Compound	Symmetry	System	Method	Remark	Result
FeSbO4	Cmmm	start: r²SCAN	DFT (r2SCAN)	-	r²SCAN bandgap before the G₀W₀ correction 1.59 eV
Sc5Sb3	#193	-	r²SCAN	the magnetic order is undecided	largest atom-resolved magnetic moment 0.36 μB; μ_0M_s 0.08 T; absolute spin polarisation at the Fermi level 1 %; min(E_non-FM) − EFM 2 meV per magnetic atom
Sm2(CN2)3	C2/m	-	optB86b-vdW	-	ρ_calc 4.71 g/cm^3; formation energy with respect to competing phases -222 meV per atom
Al8SiO14	Cm	temperature: 300	r²SCAN	-	lattice thermal conductivity κL in the c direction at 300 K from the phonon BTE with the r2SCAN functional 10.24 W/m-K
ordered Hg0.25Zn0.75Te(102) slab	#121	-	r²SCAN	-	ionization potential 5.34 eV
Ca3Tm2Ge3O12 garnet	-	-	r²SCAN	-	elastic shear modulus 59 GPa; E-modulus 152 GPa
SrMg2P2	#164	-	r²SCAN	-	lattice thermal conductivity κL in the c direction at 300 K from the phonon BTE with the r2SCAN functional 6.36 W/m-K
VCoB3	#63	-	r²SCAN	-	elastic shear modulus 223 GPa; E-modulus 539 GPa
ordered ZrGe1.5Si0.5	#51	-	GGA-PBEsol	-	room-temperature resistivity 21.1 uOhm cm
Zn3SeS2	P3m1	-	HSE	-	theoretical minimum vertical gap between the valence and conduction bands 2.62 eV; theoretical band gap with SOC 2.49 eV; ρ_calc 4.47 g/cm^3; formation energy with respect to competing phases 11 meV per atom
Y5GaSn2	#140	-	r²SCAN	-	largest atom-resolved magnetic moment 0.37 μB; μ_0M_s 0.15 T; absolute spin polarisation at the Fermi level 52 %; min(E_non-FM) − EFM 16 meV per magnetic atom
Ta2Pt3Se8	#55	-	r²SCAN	-	ρ_calc 8.63 g/cm^3; formation energy with respect to competing phases -52 meV per atom; cohesion energy 4.83 eV atom⁻¹
LaNi4Rh	#65	-	r²SCAN	-	largest atom-resolved magnetic moment 0.62 μB; μ_0M_s 0.29 T; absolute spin polarisation at the Fermi level 51 %; min(E_non-FM) − EFM 7 meV per magnetic atom
Mg2HgF6	#162	-	DD-RSH-CAM with spin-orbit coupling	-	theoretical minimum direct energy gap less the fundamental gap with the dielectric-dependent range-separated hybrid DD-RSH-CAM 0.75 eV
Li4Mn2Ti3V3O16	#1	-	r2SCAN+U	-	ρ_calc 3.90 g/cm^3; formation energy with respect to competing phases 46 meV per atom
Ta4N5	#87	-	r²SCAN	-	elastic shear modulus 183 GPa; E-modulus 460 GPa
Ti3PbC(210) slab	#221	-	DFT-LDA	-	E_surf 2.26 J/m2
AgGaGeSe4	#82	-	G0W0@r2SCAN	-	G0W0 Fermi surface complexity factor for holes 2.3; G₀W₀ quasiparticle hole mass in the direction of smallest mass 1.06 m_e; one-shot GW effective mass of holes in the heaviest direction 1.49 m_e; assured G₀W₀ valence-band complexity factor 1.2; assured m*_DOS,h (G₀W₀) 1.22 m_e
Hf5Sn3(10-11) slab	#193	-	r2SCAN+rVV10	-	vacuum work function 3.81 eV
K3Sr2SbO6	#12	-	HSE	-	BTE-calculated a-axis lattice thermal conductivity κL at T = 300 K at the HSE06 level 4.53 W/m-K; lattice thermal conductivity along the b axis at 300 K from the Boltzmann transport equation with HSE06 3.69 W/m-K; κL along c at 300 K (HSE06, phonon BTE) 3.38 W/m-K; HSE06 BTE mean free path Λ50 at 50% thermal conductivity accumulation at 300 K 27.7 nm; orientation-averaged phonon thermal conductivity at 300 K excluding phonon-isotope scattering (BTE with the HSE06 hybrid functional) 3.83 W/m-K; fractional four-phonon scattering rate Γ4/Γ_tot of heat-carrying phonons at 300 K from the HSE06 Boltzmann transport equation (BTE) 10.0 %
NiFe2O4	P4122	double counting: following, bands: pbesol, kelvin: 600, wavelength: 633	PBEsol+DMFT at 600 K with no U on the anions	-	DMFT reflectance at 633 nm 11 %; optical absorption coefficient α at λ = 633 nm (DMFT) 0.0 per μm; threshold energy hν for an absorption coefficient of 5 per μm (insulator, DMFT) 3.4 eV; solar-weighted absorptance of the 200-nm-thick insulator film from dynamical mean-field theory 3 %
orthorhombic Gd2TiO5	-	-	r2SCAN+U	-	MFP above which phonons contribute half of κL at 300 K from the Boltzmann transport equation with r²SCAN+U 74.2 nm; r2SCAN+U BTE 4ph share of heat-carrying phonon scattering at T = 300 K 3.3 %; relative increase in r²SCAN+U κph at T = 300 K with isotope scattering switched off 0.69 %
SmScO3	Pnma	-	r²SCAN	-	bulk modulus B0 177 GPa
Ca2HfO4	Pbam	-	Boltzmann equation in the hybrid HSE06	-	wave-like tunneling fraction of κL at 300 K from the Boltzmann transport equation with HSE06 4.60 %; lattice thermal conductivity anisotropy ratio κ_max/κ_min at 300 K (BTE, HSE06) 2.40; smallest principal value of the HSE06 BTE lattice thermal conductivity tensor at 300 K 5.82 W/m-K; mean fractional phonon linewidth ⟨Γ/ω⟩ at T = 300 K from HSE06 2.0 %; Tr(κph)/3 at 300 K at the HSE06 level 8.67 W/m-K
V6Mo5Al	#71	-	r²SCAN	-	ρph(300 K) along the best-conducting direction (r2SCAN, SOC-corrected where applicable) 22.70 uOhm cm
C6O3N6(11-1) slab	#4	-	r2SCAN+rVV10	-	E_surf 0.15 J/m2
spinel CdAl2Se4	-	-	r²SCAN	-	magnetization M 0.00 μ_B/atom
SrSi6N8	#44	-	r²SCAN	-	magnetization M 0.00 μ_B/atom
stannite Cu2HgSiTe4	I-42m	-	r2SCAN+rVV10	-	elastic shear modulus 24 GPa; E-modulus 63 GPa
Sr4TlSn3	#25	-	r²SCAN	-	ρ_calc 5.36 g/cm^3; formation energy with respect to competing phases -9 meV per atom; cohesion energy 3.12 eV atom⁻¹; density of states at the Fermi level 0.26 per eV per atom
Sc4TaN5	#12	-	isotropic Eliashberg theory in r2SCAN	-	Tc (iso. Eliashberg, r2SCAN) 1.9 K
2H-NbSe2	P63/mmc	-	rev-vdW-DF2	-	E_form -0.86 eV atom⁻¹